Simulation summary

wurtzite magnesium monoxide, under biaxial strain of +3% in the (11-20) plane, other dimensions fixed / HSE06 / calculated band gap: 4.81 eV; vs expt.: unstrained MgO (Fm-3m): band gap 7.83 eV